interstitial oxygen near the interface of SiO2 on Si3N4, 0.5 Å into the amorphous Si3N4 from interface 1, bonded to 2 Si at charge +1, bonded to 2 Si at charge -2 by HSE06 (remark: one site in one model; this method missed its lab check) => isotropic part of the 14N hyperfine tensor at the atom with the largest spin, charge state +1 22.1 MHz
InGaZnO4 (amorphous, quench rate = 270 K/ps), O atom (bonded to 1 Ga and 2 Zn; 3.74 Å from the defect) at interstitial H (charge -1; as a hydroxyl; nearest metals Ga at 2.3 Å, Ga at 2.6 Å, In at 2.9 Å, Ga at 2.9 Å and Zn at 3.0 Å) by HSE06 on r2SCAN geometries (remark: such values missed their lab check; a learned potential made the glass; metals trap two of the electrons, and in HSE06 such forms are almost never as stable as charge +1; includes a lasting rearrangement of the glass) => nuclear quadrupole coupling constant C_Q of ¹⁷O 5.09 MHz
gas-phase Si(O)H fragmenting into SiO and atomic hydrogen by CCSD(T)//ωB97X-D3(BJ) (remark: not checked against measurements) => D_0 0.89 eV
tungsten monocarbide (WC) in #187, solute Mn atoms, rich limits set by the pure elements or spontaneous vacancies, ignoring other compounds by PBEsol on r2SCAN geometries (remark: not checked against measurements) => Q_int (equilibrium, W-rich, from the most stable site) 8.20 eV, Q_int (equilibrium, C-rich, from the most stable site) 8.69 eV
hafnon (hafnium(IV) silicate), O vacancy, charge +1, spin 1/2, about Cs symmetry, nucleus: O with 1 Si at 1.63 Å and 2 Hf at 2.14 to 2.22 Å, 3.47 Å from the atom with the most spin, mean of 2 alike by HSE06 (remark: this charge is never the stable one) => spin-up minus spin-down p occupation in the atom's PAW sphere 0.011 electrons
bulk ZnF2 in P42/mnm, etch reaction ZnF2(s) + CO(g) → ZnF2(CO)(g) by ωB97M-V//r2SCAN+rVV10 (remark: only r2SCAN+rVV10 has a lab check's verdict) => overall reaction energy, normalised to the number of atoms removed 2.51 eV
initially pristine α-Al2O3(0001) with HF adsorbed at 2.9 nm⁻², reaction HF(g) → HF(surface, split or whole), 1.37 nm² cell by r2SCAN+rVV10 (remark: not checked against measurements) => ΔE_r averaged over coverage from 0 to this value -2.38 eV, incremental reaction energy, averaged from 0.7 per nm² up to this coverage -2.36 eV
gas-phase reaction Ni(CO)3(PMe3) → Ni(CO)2(PMe3) + CO by ωB97M-V//PBE0-D3(BJ) (remark: this method missed its lab check; unsure, as CCSD(T) disagrees) => bond dissociation energy at 298 K (as an enthalpy) 109.4 kJ/mol, ΔG (298 K, 1 bar) 59 kJ/mol, ΔG (500 K, 1 bar) 23 kJ/mol, ΔG (700 K, 1 bar) -12 kJ/mol
Cu at the Σ19 (116)[1-10] STGB in bcc Mo, one solute atom per 0.61 nm² by PBEsol (remark: only its sign in r2SCAN was checked against measurements) => Δ(2γ_int) per solute atom in the Rice-Wang model, solute in the as-cleaved position (negative = embrittling) -0.31 eV
CN-precovered Rh(111) (2.0 CN per nm²) with adsorbed HCN, 1.01 nm² cell by r2SCAN+rVV10//rev-vdW-DF2 (remark: the same calculation in rev-vdW-DF2 missed its lab check on clean surfaces; the slab's lower magnetic state isn't used) => E_ads (negative if bound) -1.70 eV, adsorption energy relative to that on the clean surface (positive = destabilized) 0.09 eV
methylated amorphous SiO2 (a model of SiOCH), with 2.8 Si-CH3 and 1.4 OH per nm², H2 adsorbed on a full inhibitor layer of butylphosphonic acid (bound by BuPO3H2 + OH* → PC4H10O3* + H2O; 0.7 per nm²), 1.45 nm² cell by r2SCAN+rVV10 (remark: one patch of a glass that a learned potential made; the slab may have a lower form) => Δμ per cell on adsorption (positive for positive end outward) 0.00 e Å, zero-point vibrational energy correction to E_ads 0.07 eV, harmonic adsorption entropy at 250 °C and 1 bar -82 J/(mol K)
hexagonal boron nitride, H at an interstitial site adjacent to H at an interstitial site, at the measured lattice, charge -1, spin 1/2, about C2h symmetry, nucleus: N with 3 B at 1.44 to 1.46 Å, 3.15 Å from the atom with the most spin, mean of 4 alike by HSE06 (remark: this charge is never the stable one) => a_iso(¹⁴N) 0.09 MHz, nitrogen-14 anisotropic hyperfine parameter (A∥ − a)/2 0.27 MHz, e²Qq/h (¹⁴N) -0.18 MHz, EFG asymmetry parameter η 0.37, net unpaired spin inside the atomic Voronoi polyhedron 0.004 electrons, spin-up minus spin-down p occupation in the atom's PAW sphere 0.003 electrons
(312) twin interface in C11b WSi2 by PBEsol+SOC + Landauer transport (remark: the same calculation in r2SCAN missed its lab check on pure metals' clean boundaries; sensitive to the cell, as the crystal has few channels) => specific resistance (resistance × area) 7.03 fΩ m², electron reflection coefficient R (mean) 50.1 %, Landauer conductance per unit area 0.07122 ×10¹⁵ S/m²
3-atom W cluster on the Ag(111) surface by r2SCAN+rVV10 (remark: this method missed its lab check; reactions weren't searched for, so a lower one may exist) => ΔE (surface-bond-breaking vs lowest-energy intact configuration) -1.17 eV
diamond-cubic Ge in Fd-3m, S migration by the interstitial mechanism, path: the lowest for long-range travel, charge 0 by HSE06 (remark: the same calculation in r2SCAN missed its lab check) => lowest eigenvalue of the saddle-point elastic dipole tensor relative to the orientation-averaged ground state (positive for lattice expansion) -2.7 eV, ΔP_2 (ΔP_1 ≤ ΔP_2 ≤ ΔP_3), principal values of the saddle-point elastic dipole minus the orientation-averaged ground-state dipole, positive = expansive -1.4 eV, max. principal value of the migration dipole tensor, transition state minus orientational average of the ground state (> 0 for expansion) 8.6 eV
gas-phase electron-impact dissociative ionization MoH(CO) + e⁻ → CO⁺ + MoH + 2e⁻ by ωB97M-V//ωB97X-D3(BJ) (remark: not checked against measurements) => 0 K thermochemical threshold energy 15.06 eV